Simulation summary

Task: estimate the HSE06 result for FePtCu2 (P4mm).
Answer: DOS within ~0.2 eV of E_F 0.334 states/eV per atom, spin polarization ratio near the Fermi energy -30.48 % and largest single-site spin moment (m_max) 3.424 Bohr magnetons

Task: estimate the PET-MAD-S 1.6 (machine-learned potential) result for MgCd2S2Se (I-4m2).
Answer: average lattice thermal conductivity at 300 K 7.404 W/(m K), lattice thermal conductivity perpendicular to the c axis at 300 K 8.063 W/(m K) and average lattice thermal conductivity of the isotopically pure crystal at 300 K 7.601 W/(m K)

Q: What does GGA-PBEsol give for RuW3CN3 (Amm2)?
A: The DOS within ~0.2 eV of E_F is 0.511 states/eV per atom.

Q: What does GGA-PBEsol give for InBa2KBr6 (R3)?
A: The harmonic average of the effective mass of holes over crystal directions is 4.608 m_0, the G_VRH is 3.74 GPa, the E_VRH is 10.35 GPa, the stiffness matrix element C11 is 24.25 GPa and the stiffness matrix element C12 is 16.97 GPa.

Q: What does PET-MAD-S 1.6 (machine-learned potential) give for Ca3SiO (Imma) (+1% biaxial strain in the (001) plane) (remark: without LO-TO splitting)?
A: The top zone-centre optical mode is 391 cm^-1.

Q: What does HSE06 give for L12 Ni3Mn (Pm-3m) (+1.6% biaxial strain in the (001) plane) (remark: without LO-TO splitting)?
A: The top zone-centre optical mode is 289 cm^-1.

Q: What does LDA give for ordered PbS0.2Se0.6Te0.2 (I4mm)?
A: The theoretical E_g is 0.2 eV.

Task: estimate the r²SCAN result for GaCoRe2 (F-43m) (on the lattice of Mn2CoGa) (remark: without LO-TO splitting).
Answer: top zone-centre optical mode 246 cm^-1

Task: estimate the HSE06 result for Ge3S2Se (Cmcm).
Answer: theoretical min. direct gap 0.598 eV

Task: estimate the GGA-PBEsol result for In2ZnSnN4 (Pm).
Answer: atomic volume 14 A^3/atom

Q: What does HSE06 give for K3HF2 (Immm)?
A: The theoretical min. direct gap is 5.979 eV and the harmonic average of the effective mass of holes over crystal directions is 2.350 m_0.

Q: What does GGA-PBEsol give for Ga2AgZr (P4/mmm)?
A: The ΔH_f is -0.5 eV atom⁻¹.